Simulation summary

With r2SCAN+rVV10 shifted to the HSE06 gap, we obtain for CsNdTe2 (R-3m) a long-wavelength index of refraction of 2.47, an electronic part of the relative permittivity (ε_el) of 6.10, a refractive index at 589 nm of 2.79, a double refraction at long wavelengths of 0.129, a Δn at 589 nm of 0.249 and an absorption threshold for vertical transitions at α = 1 μm⁻¹ of 2.63 eV. With r2SCAN+rVV10 shifted to the HSE06 gap, we obtain for Cs2GeOS2 (C2/m) a long-wavelength index of refraction of 1.85, an electronic part of the relative permittivity (ε_el) of 3.42, a refractive index at 589 nm of 1.89, a double refraction at long wavelengths of 0.185, a Δn at 589 nm of 0.214 and a V-number of 26. Calculations on barium lanthanum indate (Pca21) with r2SCAN shifted to the HSE06 gap yield a long-wavelength index of refraction of 2.00, an electronic part of the relative permittivity (ε_el) of 4.00, a refractive index at 589 nm of 2.05, a double refraction at long wavelengths of 0.020, a Δn at 589 nm of 0.021 and a V-number of 32. Calculations on C5H6AgN3O3 (P1) with r2SCAN+rVV10 shifted to the HSE06 gap yield a long-wavelength index of refraction of 1.81, an electronic part of the relative permittivity (ε_el) of 3.26, a refractive index at 589 nm of 1.86, a double refraction at long wavelengths of 0.345, a Δn at 589 nm of 0.390 and a V-number of 21. With r2SCAN+rVV10 shifted to the HSE06 gap, we obtain for C15H14BrNO3 (P-1) a long-wavelength index of refraction of 1.84, an electronic part of the relative permittivity (ε_el) of 3.38, a refractive index at 589 nm of 1.91, a double refraction at long wavelengths of 0.468, a Δn at 589 nm of 0.558 and a V-number of 15. Calculations on C4H7O2N (P21) with r2SCAN+rVV10 shifted to the HSE06 gap yield a long-wavelength index of refraction of 1.59, an electronic part of the relative permittivity (ε_el) of 2.53, a refractive index at 589 nm of 1.60, a double refraction at long wavelengths of 0.103, a Δn at 589 nm of 0.109 and a V-number of 64. Calculations on Tl3In3VBr8 (R-3m) with r2SCAN+U+rVV10 shifted to the HSE06 gap yield a long-wavelength index of refraction of 2.16, an electronic part of the relative permittivity (ε_el) of 4.65, a refractive index at 589 nm of 2.33, a double refraction at long wavelengths of 0.005, a Δn at 589 nm of 0.009 and an absorption threshold for vertical transitions at α = 1 μm⁻¹ of 2.57 eV. With r2SCAN shifted to the HSE06 gap, we obtain for LaAlF6 (R-3m) a long-wavelength index of refraction of 1.51, an electronic part of the relative permittivity (ε_el) of 2.27, a refractive index at 589 nm of 1.51, a double refraction at long wavelengths of 0.017, a Δn at 589 nm of 0.017 and a V-number of 120. With r2SCAN shifted to the HSE06 gap, we obtain for Cs2AgAl3F12 (R-3m) a long-wavelength index of refraction of 1.46, an electronic part of the relative permittivity (ε_el) of 2.12, a refractive index at 589 nm of 1.46, a double refraction at long wavelengths of 0.002, a Δn at 589 nm of 0.002 and a V-number of 100. Calculations on Tl2ThF6 (P-62m) with r2SCAN shifted to the HSE06 gap yield a long-wavelength index of refraction of 1.79, an electronic part of the relative permittivity (ε_el) of 3.20, a refractive index at 589 nm of 1.82, a double refraction at long wavelengths of 0.031, a Δn at 589 nm of 0.041 and a V-number of 34. With r2SCAN+rVV10 shifted to the HSE06 gap, we obtain for Na2GeSe3 (P21/c) a long-wavelength index of refraction of 2.29, an electronic part of the relative permittivity (ε_el) of 5.26, a refractive index at 589 nm of 2.46, a double refraction at long wavelengths of 0.087, a Δn at 589 nm of 0.085 and an absorption threshold for vertical transitions at α = 1 μm⁻¹ of 2.77 eV. Calculations on NH4MnPO4·H2O (Pmn21) with r2SCAN+U+rVV10 shifted to the HSE06 gap yield a long-wavelength index of refraction of 1.60, an electronic part of the relative permittivity (ε_el) of 2.57, a refractive index at 589 nm of 1.62, a double refraction at long wavelengths of 0.025, a Δn at 589 nm of 0.026 and a V-number of 69. Calculations on RbPbAsO4 (P21/m) with r2SCAN shifted to the HSE06 gap yield a long-wavelength index of refraction of 1.79, an electronic part of the relative permittivity (ε_el) of 3.20, a refractive index at 589 nm of 1.83, a double refraction at long wavelengths of 0.040, a Δn at 589 nm of 0.047 and a V-number of 29. With r2SCAN shifted to the HSE06 gap with spin–orbit coupling, we obtain for bismuth metaphosphate (P21/c) a long-wavelength index of refraction of 1.74, an electronic part of the relative permittivity (ε_el) of 3.03, a refractive index at 589 nm of 1.77, a double refraction at long wavelengths of 0.018, a Δn at 589 nm of 0.019 and a V-number of 40. With r2SCAN+U+rVV10 shifted to the HSE06 gap, we obtain for K3TiBr6 (P21/c) a long-wavelength index of refraction of 1.77, an electronic part of the relative permittivity (ε_el) of 3.13, a refractive index at 589 nm of 1.82, a double refraction at long wavelengths of 0.015, a Δn at 589 nm of 0.019 and a V-number of 19. With r2SCAN+rVV10 shifted to the HSE06 gap, we obtain for AlSCl (C2/m) a long-wavelength index of refraction of 1.91, an electronic part of the relative permittivity (ε_el) of 3.63, a refractive index at 589 nm of 1.95, a double refraction at long wavelengths of 0.057, a Δn at 589 nm of 0.064 and a V-number of 33. With r2SCAN+U shifted to the HSE06 gap, we obtain for Ce2NCl3 (Ibam) a long-wavelength index of refraction of 1.95, an electronic part of the relative permittivity (ε_el) of 3.82, a refractive index at 589 nm of 1.99, a double refraction at long wavelengths of 0.034, a Δn at 589 nm of 0.038 and a V-number of 34. Calculations on SnSb2Te4 (R-3m) with r2SCAN+rVV10 shifted to the HSE06 gap yield a long-wavelength index of refraction of 6.46, an electronic part of the relative permittivity (ε_el) of 41.8, a refractive index at 589 nm of 4.32, a double refraction at long wavelengths of 0.466, a Δn at 589 nm of 0.275 and an absorption threshold for vertical transitions at α = 1 μm⁻¹ of 0.62 eV. Calculations on Ba2Cu2P2Te2O13 (C2/c) with r2SCAN shifted to the HSE06 gap yield a long-wavelength index of refraction of 1.85, an electronic part of the relative permittivity (ε_el) of 3.42, a refractive index at 589 nm of 1.88, a double refraction at long wavelengths of 0.159, a Δn at 589 nm of 0.184 and a V-number of 35. With r2SCAN shifted to the HSE06 gap, we obtain for Ba7H12Br2 (P-6) a long-wavelength index of refraction of 1.92, an electronic part of the relative permittivity (ε_el) of 3.70, a refractive index at 589 nm of 1.98, a double refraction at long wavelengths of 0.018, a Δn at 589 nm of 0.025 and a V-number of 21. With r2SCAN+rVV10 shifted to the HSE06 gap, we obtain for C26H20MnN10O4S2 (P-1) a long-wavelength index of refraction of 1.82, an electronic part of the relative permittivity (ε_el) of 3.30, a refractive index at 589 nm of 1.88, a double refraction at long wavelengths of 0.522, a Δn at 589 nm of 0.582 and an absorption threshold for vertical transitions at α = 1 μm⁻¹ of 3.30 eV. With r2SCAN+rVV10 shifted to the HSE06 gap, we obtain for Fr2InGaCl6 (Fm-3m) a long-wavelength index of refraction of 1.95, an electronic part of the relative permittivity (ε_el) of 3.81, a refractive index at 589 nm of 2.08, an absorption threshold for vertical transitions at α = 1 μm⁻¹ of 3.09 eV, a calculated optical absorption onset relative to E_g of 0.69 eV and an absorption threshold for vertical transitions at α = 10 μm⁻¹ of 3.09 eV. Calculations on Ag2TiV2S6 (C2/m) with r2SCAN shifted to the HSE06 gap yield a long-wavelength index of refraction of 3.69, an electronic part of the relative permittivity (ε_el) of 13.6, a refractive index at 589 nm of 2.81, a double refraction at long wavelengths of 1.484, a Δn at 589 nm of 0.486 and an absorption threshold for vertical transitions at α = 1 μm⁻¹ of 0.70 eV. Calculations on Ca12Co7ScO24 (C2) with r2SCAN+U shifted to the HSE06 gap yield a long-wavelength index of refraction of 2.15, an electronic part of the relative permittivity (ε_el) of 4.64, a refractive index at 589 nm of 2.54, a double refraction at long wavelengths of 0.223, a Δn at 589 nm of 0.431 and an absorption threshold for vertical transitions at α = 1 μm⁻¹ of 2.13 eV. Calculations on La5O2NS4 (C2/m) with r2SCAN shifted to the HSE06 gap yield a long-wavelength index of refraction of 2.39, an electronic part of the relative permittivity (ε_el) of 5.72, a refractive index at 589 nm of 2.52, a double refraction at long wavelengths of 0.071, a Δn at 589 nm of 0.090 and an absorption threshold for vertical transitions at α = 1 μm⁻¹ of 2.88 eV. With r2SCAN shifted to the HSE06 gap, we obtain for TiSn7O16 (Immm) a long-wavelength index of refraction of 2.00, an electronic part of the relative permittivity (ε_el) of 3.98, a refractive index at 589 nm of 2.04, a double refraction at long wavelengths of 0.107, a Δn at 589 nm of 0.110 and a V-number of 29. Calculations on CuMnIO6 (P42nm) with r2SCAN shifted to the HSE06 gap yield a long-wavelength index of refraction of 3.08, an electronic part of the relative permittivity (ε_el) of 9.46, a refractive index at 589 nm of 3.98, a double refraction at long wavelengths of 0.333, a Δn at 589 nm of 0.409 and an absorption threshold for vertical transitions at α = 1 μm⁻¹ of 2.00 eV. With r2SCAN+rVV10 shifted to the HSE06 gap, we obtain for SrLaAgS3 (Pnma) a long-wavelength index of refraction of 2.42, an electronic part of the relative permittivity (ε_el) of 5.83, a refractive index at 589 nm of 2.56, a double refraction at long wavelengths of 0.053, a Δn at 589 nm of 0.053 and an absorption threshold for vertical transitions at α = 1 μm⁻¹ of 3.11 eV. Calculations on Tl3Ho2TmSe6 (C2/m) with r2SCAN+rVV10 shifted to the HSE06 gap yield a long-wavelength index of refraction of 2.74, an electronic part of the relative permittivity (ε_el) of 7.49, a refractive index at 589 nm of 2.98, a double refraction at long wavelengths of 0.108, a Δn at 589 nm of 0.140 and an absorption threshold for vertical transitions at α = 1 μm⁻¹ of 2.95 eV. Calculations on C9H21AuBr5P (Cc) with r2SCAN+rVV10 shifted to the HSE06 gap yield a long-wavelength index of refraction of 1.95, an electronic part of the relative permittivity (ε_el) of 3.81, a refractive index at 589 nm of 2.08, a double refraction at long wavelengths of 0.240, a Δn at 589 nm of 0.319 and an absorption threshold for vertical transitions at α = 1 μm⁻¹ of 2.75 eV. With r2SCAN+rVV10 shifted to the HSE06 gap, we obtain for ZnS2O6F2 (P-3) a long-wavelength index of refraction of 1.55, an electronic part of the relative permittivity (ε_el) of 2.41, a refractive index at 589 nm of 1.56, a double refraction at long wavelengths of 0.061, a Δn at 589 nm of 0.064 and a V-number of 86. With r2SCAN shifted to the HSE06 gap, we obtain for TlRe6Se8Cl3 (P-1) a long-wavelength index of refraction of 3.01, an electronic part of the relative permittivity (ε_el) of 9.05, a refractive index at 589 nm of 3.49, a double refraction at long wavelengths of 0.102, a Δn at 589 nm of 0.210 and an absorption threshold for vertical transitions at α = 1 μm⁻¹ of 2.22 eV.